Task: estimate the DFT (PBE) result for the copper indium aluminum oxide Cu3In2AlO6 in No. 12 (under an applied pressure of 3 GPa).
Answer: effective mass of electrons 0.50 m_e

Task: estimate the DFT-LDA result for TiO2-II (remark: doubtful: it includes the strain energy of another functional's geometry).
Answer: ΔEf -3.37 eV atom⁻¹
In experiments on TiO2 (phase not stated), the formation enthalpy is -944 kJ/mol (298 K).

Q: What does DFT (PBEsol) give for rock-salt PbTe in Fm-3m?
A: The Poisson's ratio from the Hill-averaged bulk and shear moduli is 0.247, the longitudinal acoustic velocity (polycrystalline average) is 3.132 km s⁻¹, the speed of sound (shear waves, polycrystal) is 1.815 km s⁻¹ and the θD from elastic constants is 186.2 K.
Experimentally, it has a Poisson's ratio of 0.27 (cubic, 293 K, polycrystal average from single-crystal data), a longitudinal speed of sound of 2910 m/s (rock-salt, ultrasonic), a transverse speed of sound of 1559 m/s, or 1.559 km/s and a Debye temperature of 125 K (cubic, single crystal).

Q: What does MACE-MPA-0 (machine-learned potential) give for MgK2SiO4 in No. 216?
A: The volume is 17.2 Å3/atom.

Task: estimate the DFT (PBE) result for Ti3Ag in Pm-3m.
Answer: D(E) averaged from about 0.2 eV below to about 0.2 eV above EF 1.857 states/eV per atom, shear modulus (VRH average) 20.47 GPa, Young's modulus (Voigt–Reuss–Hill average) 58.06 GPa, elastic modulus C11 147.3 GPa, elastic modulus C12 103.5 GPa and elastic modulus C44 19.58 GPa

Task: estimate the DFT (PBEsol) result for a free-standing 2D crystal of ZnTeMoO6.
Answer: electron affinity χ 4.83 eV

Task: estimate the DFT-LDA result for GeBiSbTe4 in I-4m2.
Answer: ΔEf 0.02 eV atom⁻¹

Task: estimate the DFT-LDA result for TiN in P63/mmc (remark: doubtful: it includes the strain energy of another functional's geometry).
Answer: ΔEf -2.11 eV atom⁻¹
In experiments on TiN (cubic, Fm-3m), the formation enthalpy is -338.1 kJ/mol (298 K).

Task: estimate the r2SCAN meta-GGA result for In6As5N in No. 157 (-1.2% (0001) biaxial strain).
Answer: cell parameter a 7.141 Å, lattice parameter c 6.895 Å, theoretical density 5.876 g/cm³, mean distance to the closest neighbouring atom 2.430 Å, shortest N–X distance (X in the first shell) 2.187 Å and longest N–neighbour distance in the first coordination sphere 2.203 Å

Q: What does DFT (PBEsol) give for the tin lead silicide Sn2PbSi5 in No. 111?
A: The calculated band gap is 0.00 eV.

Q: What does r2SCAN meta-GGA give for the niobium ruthenium oxide NbRuO4 in No. 65?
A: The D(E) averaged from about 0.2 eV below to about 0.2 eV above EF is 0.568 states/eV per atom.

Task: estimate the DFT (PBE) result for YHF in No. 216 (under an applied pressure of 4 GPa).
Answer: lowest zone-centre optic mode frequency (negative when imaginary) 309.5 1/cm